compound & case & functional & remark & P.E. w.r.t. the resting slab and a non-interacting projectile [eV] \\
\hline
β-Si3N4(0001) with 6.0 NH2 and 6.0 NH per nm² and a NH2-for-Cl exchange density of 4.0 nm⁻² & one impact of a neutral 25 eV Ar atom, incident along the normal, aimed at a point 0.1 Å from the highest Si atom, on a line that passes 0.53 Å from H 0.8 Å above the top and 0.93 Å from N at the top, slab at 0 K, at the moment of the greatest force on the projectile & r2SCAN+rVV10 on r2SCAN geometries & not checked against measurements; one trajectory, not a mean & 6.19 \\